{"formula": "Zr2NbRu3", "sg": "Cmmm, No. 65", "xc": "r²SCAN", "electron occupation of the 4d subshell per zirconium atom": 2.9, "centre of gravity of the occupied Zr 4d states with respect to the Fermi energy [eV]": -3.28, "electron occupation of the 4d subshell per niobium atom": 4.0, "centre of gravity of the occupied Nb 4d states with respect to the Fermi energy [eV]": -3.40, "electron occupation of the 4d subshell per ruthenium atom": 7.3, "centre of gravity of the occupied Ru 4d states with respect to the Fermi energy [eV]": -3.23}
{"formula": "Ca2Al7", "sg": "R-3m", "xc": "r²SCAN", "shortest Al–Al distance [Å]": 2.70, "NN Ca–Al separation [Å]": 3.24}
{"formula": "Sr4RhCu3", "sg": "Pmm2, No. 25", "xc": "r²SCAN", "imaginary dielectric function ε2 (interband only) at 0.5 eV": 48, "imaginary dielectric function ε2 (interband only) at 0.75 eV": 31, "imaginary dielectric function ε2 (interband only) at 1 eV": 20, "imaginary dielectric function ε2 (interband only) at 1.25 eV": 16, "imaginary dielectric function ε2 (interband only) at 1.5 eV": 15, "imaginary dielectric function ε2 (interband only) at 2 eV": 11}
{"formula": "Pb2Mn2O5", "sg": "Pnma", "xc": "HSE06", "max abs(m) in Mn atomic spheres [μB]": 3.36}
{"formula": "Sc2Te3", "sg": "Immm", "xc": "r²SCAN+rVV10", "average QTAIM atomic volume of Sc [Å^3]": 11.8, "average QTAIM atomic volume of Te [Å^3]": 42.1}
{"formula": "LaY7O12", "sg": "C2/c, No. 15", "xc": "r²SCAN", "mean Bader charge on lanthanum atoms [e]": 2.10, "mean Bader charge on yttrium atoms [e]": 2.21, "mean Bader charge on oxygen atoms [e]": -1.46}
{"formula": "Na2VO(P2O7)", "sg": "P21/c, No. 14", "xc": "r²SCAN+U", "effective DOS Nv (T = 300 K) [per cm³]": 2.8e+20, "splitting between the top valence band and the next same-spin band [eV]": 0.09, "ΔE to VB top of opposite spin [eV]": 0.13}
{"formula": "InCrBr2F", "sg": "P4/mmm", "xc": "HSE06", "calculated E_gap [eV]": 1.0}
{"formula": "AgIn2", "sg": "I41/amd, No. 141", "xc": "r²SCAN", "ΔHf [eV atom⁻¹]": 0.0}
{"formula": "Rb3K2TlBr6", "sg": "C2/m", "xc": "r²SCAN+rVV10", "electron occupation of the 6p subshell per thallium atom": 0.8, "electron occupation of the 4p subshell per bromine atom": 5.7, "VBM-referenced center of mass of the occupied Br 4p partial DOS [eV]": -1.14}
{"formula": "Na2U(PO4)2", "sg": "P-3, No. 147", "xc": "r²SCAN+U", "main component Vzz of the EFG tensor at Na [×10²¹ V/m²]": -1.99, "EFG asymmetry parameter η at the Na site": 0.00, "magnitude of CQ(Na) [MHz]": 5.02, "highest pure quadrupole resonance frequency of sodium [MHz]": 2.51, "main component Vzz of the EFG tensor at P [×10²¹ V/m²]": -3.23, "EFG asymmetry parameter η at the P site": 0.00}
{"formula": "Cu5Au5Zn2", "sg": "C2/m", "xc": "r²SCAN", "ρλ along the worst axis [×10⁻¹⁶ Ω m²]": 12.4}
{"formula": "U2Ga3Al", "sg": "P63/mmc, No. 194", "xc": "r²SCAN", "avg. Im ε_inter for λ from 800 to 2500 nm": 51}
{"formula": "Pd5Cu5B2", "sg": "F-43m, No. 216", "xc": "r²SCAN", "real relative permittivity (n² − k²) at 633 nm": -8.3, "ε2 at 633 nm": 21}
{"formula": "RhGe4", "sg": "P3121, No. 152", "xc": "r²SCAN", "ratio of absorption cross-section to particle volume for a small sphere suspended in water at wavelengths of 400 to 700 nm [μm²/μm³]": 7.8, "ratio of absorption cross-section to particle volume for a small sphere suspended in water at wavelengths of 700 to 1350 nm [μm²/μm³]": 2.3}
{"formula": "Fe2P2O7·2H2O", "sg": "P21/c, No. 14", "xc": "HSE06", "max abs(m) in Fe atomic spheres [μB]": 3.48}